Calculated properties

When the Pt_Rh defect in hexagonal intermetallic Rh₃Co in P6₃/mmc (1 out of 18) is calculated with DFT (PBEsol) (remark: doubtful: two programs disagree under PBEsol), the ΔE_sub is -0.18 eV. We ran r2SCAN+SOC on the Pb_Sn defect in chalcopyrite ZnSnAs₂ (1 out of 8) and found that its ΔE_sub is 0.63 eV. We ran DFT (PBEsol) on W substituting for Mo (11-fold site) in Mo3Al8 in C2/m (1 in 9) and found that its ΔE_sub is 0.58 eV. We ran HSE06 hybrid DFT on the Te_S defect in NiAs-type NbS (1 out of 18) and found that its ΔE_sub is 2.41 eV. When As substituting for Ge in Hf2PdGe2 in P4/mbm (1 in 12) is calculated with BEEF-vdW (remark: doubtful: it includes the strain energy of another functional's geometry), the ΔE_sub is 0.10 eV. When the Fe_Cu defect in orthorhombic CuSbTe in Pnma (1 out of 8) is calculated with r2SCAN+rVV10 (remark: doubtful: it includes the strain energy of another functional's geometry), the ΔE_sub is 0.70 eV. When Sn substituting for As (site 2 of 3) in SrPt4As6 in C2/c (1 in 24) is calculated with HSE06 hybrid DFT (remark: doubtful: it includes the strain energy of another functional's geometry), the ΔE_sub is 1.40 eV. When the Cr_Cu defect in cubic intermetallic PtCu₃ in Pm3̄m (1 out of 24) is calculated with HSE06 hybrid DFT, the ΔE_sub is -0.02 eV. We ran DFT (PBEsol) on the Ga_Zn defect (site 1 of 5) in hexagonal intermetallic CuZn₁₅ in P6̄m2 (1 out of 45) (remark: doubtful) and found that its ΔE_sub is 0.33 eV. We ran WC on the Mn_Cu defect (3-fold site) in monoclinic Ca₂LaCu₄Si₄ (calcium lanthanum copper silicide) in C2/m (1 out of 12) (remark: doubtful: it includes the strain energy of another functional's geometry) and found that its ΔE_sub is 1.04 eV. We ran PET-OMat-S (machine-learned potential) on Ti substituting for Co in D019 WCo3 in P63/mmc (1 in 18) and found that its ΔE_sub is 0.65 eV. When the Pt_Cu defect in tetragonal intermetallic Ca₃Cu₂ in P4/mbm (1 out of 12) is calculated with r2SCAN meta-GGA, the ΔE_sub is -2.23 eV. When the Ge_V defect in A15 V₃Au (1 out of 24) is calculated with DFT (PBEsol), the ΔE_sub is -0.13 eV. We ran rev-vdW-DF2 on the Cs_K defect in monoclinic KAs₂ (potassium arsenide) in C2/m (1 out of 12) (remark: doubtful: it includes the strain energy of another functional's geometry) and found that its ΔE_sub is 0.07 eV. When the Hf_Mo defect in Mo₂GaC MAX phase (1 out of 16) is calculated with r2SCAN+SOC (remark: doubtful: it includes the strain energy of another functional's geometry), the ΔE_sub is -1.53 eV. We ran DFT (PBEsol) on the Bi_Sb defect (8-fold site) in orthorhombic BaCaZnSb₂ (barium calcium zinc antimonide) in Cmc2₁ (1 out of 12) and found that its ΔE_sub is 0.38 eV.